Computed values

Q: What does r2SCAN ΔSCF on r2SCAN+rVV10 geometries give for a C atom (bonded to 3 H and C; one of 2 alike) of intact adsorbed iPrOH on clean m-HfO2(-111) (surface concentration Γ = 0.76 nm⁻²) (remark: not checked against measurements)?
A: The C 1s XPS binding-energy shift relative to C bonded to 3 H and C in gaseous propan-2-ol, mean over 2 such atoms is -0.29 eV, the initial-state part of the C 1s shift (relative to C bonded to 3 H and C in gaseous iPrOH, a mean over 2 such atoms) is 0.75 eV and the final-state (screening) part of the C 1s shift (relative to C bonded to 3 H and C in gaseous iPrOH, a mean over 2 such atoms) is -1.04 eV.